First-principles data

| Compound | Functional | Result |
|---|---|---|
| Mo0.25W0.75Te2 on PtSeTe | r2SCAN+rVV10 with HSE06 band edges | CBO (Mo₀.₂₅W₀.₇₅Te₂ − PtSeTe) 0.0316 eV |
| MoSe₂/Sb₂Te₃ heterobilayer | r2SCAN+rVV10 with HSE06 band edges | CBO (MoSe₂ − Sb₂Te₃) 0.635 eV |
| MoSe₂/phosphorene heterobilayer | r2SCAN+rVV10 with HSE06 band edges | CBO (MoSe₂ − phosphorene) 0.00219 eV |
| ZrNCl/MoSi₂N₄ heterobilayer | r2SCAN+rVV10 with HSE06 band edges | CBO (ZrNCl − MoSi₂N₄) -0.978 eV |
| ZrNCl/GaS heterobilayer | r2SCAN+rVV10 with HSE06 band edges | CBO (ZrNCl − GaS) -1.02 eV |
| HfNCl/PtTeS heterobilayer | r2SCAN+rVV10 with HSE06 band edges | CBO (HfNCl − PtTeS) 1.19 eV |
| PtSSe on PtSTe | r2SCAN+rVV10 with HSE06 band edges | CBO (PtSSe − PtSTe) -0.0334 eV |
| YOI/ZrNBr heterobilayer | r2SCAN+rVV10 with HSE06 band edges | CBO (YOI − ZrNBr) 2.03 eV |